DFT results

compound	space group	functional	result
triclinic Mn23SnF48	#1	r2SCANh	r²SCANh bandgap Eg 4.38 eV
hexagonal Th5Pb3	#193	DFT (r2SCAN)	theoretical density 11.49 g/cm³; decomposition energy (negative if stable) 30 meV/atom; cohesive energy 5.16 eV per atom; DOS at the Fermi level 0.63 per eV per atom